First-principles data

| crystal | system | theory | remark | result |
|---|---|---|---|---|
| reaction Ru(C6H6)(chd)* → Ru(cyclo[CH2CHCHCHCHCH])(C6H6)* + H* on Ru(0001) | chd: 1,3-cyclohexadiene | r2SCAN+rVV10//rev-vdW-DF2 | the same calculation in rev-vdW-DF2 missed its lab check | activation barrier from the adsorbed reactant 1.35 eV; energy of the transition state relative to the gas-phase reactant -0.80 eV |
| ring opening of adsorbed cyclo[CCCCCH(O)CH] to CCHCH(O)CCC* on Mo(110) | - | optB88-vdW//rev-vdW-DF2 | the same calculation in rev-vdW-DF2 missed its lab check | activation barrier from the adsorbed reactant 0.45 eV |